{"compound": "CeLi2S4Sn", "space_group": "P2/m", "method": "r²SCAN", "distance between the nearest lithium and sulfur atoms [Å]": 2.72, "distance between the nearest tin and sulfur atoms [Å]": 2.76, "distance between the nearest cerium and sulfur atoms [Å]": 2.80}
{"compound": "SrVSeO6", "space_group": "P-31c", "method": "r²SCAN", "distance between the nearest selenium and oxygen atoms [Å]": 1.81, "distance between the nearest vanadium and oxygen atoms [Å]": 1.91, "distance between the nearest strontium and oxygen atoms [Å]": 2.54}
{"compound": "O4Rb5Yb", "space_group": "Pmmn", "method": "r²SCAN", "distance between the nearest ytterbium and oxygen atoms [Å]": 2.12, "distance between the nearest rubidium and oxygen atoms [Å]": 2.79}
{"compound": "Ra2YReO6", "space_group": "Fm-3m", "method": "r²SCAN", "distance between the nearest rhenium and oxygen atoms [Å]": 1.98, "distance between the nearest yttrium and oxygen atoms [Å]": 2.26, "distance between the nearest radium and oxygen atoms [Å]": 3.00}
{"compound": "SrMgPtGe2", "space_group": "I-4m2", "method": "r²SCAN", "smallest germanium–germanium separation d_min [Å]": 2.54, "distance between the nearest magnesium and germanium atoms [Å]": 2.63, "distance between the nearest platinum and germanium atoms [Å]": 2.63, "distance between the nearest strontium and germanium atoms [Å]": 3.29}
{"compound": "Sc4Bi2O", "space_group": "I4/mmm", "method": "r²SCAN", "distance between the nearest scandium and oxygen atoms [Å]": 2.11, "distance between the nearest scandium and bismuth atoms [Å]": 3.00}
{"compound": "CsO4PrSi", "space_group": "P2_1/m", "method": "r²SCAN", "distance between the nearest silicon and oxygen atoms [Å]": 1.62, "distance between the nearest praseodymium and oxygen atoms [Å]": 2.40, "distance between the nearest cesium and oxygen atoms [Å]": 3.09}
{"compound": "GaSe2Te", "space_group": "Pm", "method": "r2SCAN+rVV10", "distance between the nearest gallium and selenium atoms [Å]": 2.33, "distance between the nearest gallium and tellurium atoms [Å]": 2.69, "distance between the nearest tellurium and selenium atoms [Å]": 2.78}
{"compound": "AsCdO4Rb", "space_group": "R-3", "method": "r²SCAN", "distance between the nearest arsenic and oxygen atoms [Å]": 1.67, "distance between the nearest cadmium and oxygen atoms [Å]": 2.27, "distance between the nearest rubidium and oxygen atoms [Å]": 2.80}
{"compound": "NpO5Tl4", "space_group": "I4/m", "method": "r²SCAN", "distance between the nearest neptunium and oxygen atoms [Å]": 2.03, "distance between the nearest thallium and oxygen atoms [Å]": 2.53}
{"compound": "Ge2O7Sn2", "space_group": "P-1", "method": "r²SCAN", "distance between the nearest germanium and oxygen atoms [Å]": 1.71, "distance between the nearest tin and oxygen atoms [Å]": 1.98}
{"compound": "Co5Fe2Ti", "space_group": "I4/mmm", "method": "r²SCAN", "distance between the nearest iron and cobalt atoms [Å]": 2.43, "smallest cobalt–cobalt separation d_min [Å]": 2.52, "distance between the nearest titanium and cobalt atoms [Å]": 2.52}
{"compound": "AuCa3Ge3", "space_group": "C2/m", "method": "r²SCAN", "smallest germanium–germanium separation d_min [Å]": 2.50, "distance between the nearest gold and germanium atoms [Å]": 2.61, "distance between the nearest calcium and germanium atoms [Å]": 3.09}
{"compound": "AgSbTe", "space_group": "C2/m", "method": "r2SCAN+rVV10", "distance between the nearest silver and antimony atoms [Å]": 2.75, "distance between the nearest silver and tellurium atoms [Å]": 2.76}
{"compound": "Cl6PbRbV", "space_group": "P312", "method": "r2SCAN+U+rVV10", "distance between the nearest vanadium and chlorine atoms [Å]": 2.40, "distance between the nearest lead and chlorine atoms [Å]": 2.87, "distance between the nearest rubidium and chlorine atoms [Å]": 3.22}
{"compound": "Ca2Mg3In", "space_group": "R-3m", "method": "r²SCAN", "smallest magnesium–magnesium separation d_min [Å]": 3.05, "distance between the nearest magnesium and indium atoms [Å]": 3.09, "distance between the nearest calcium and indium atoms [Å]": 3.57}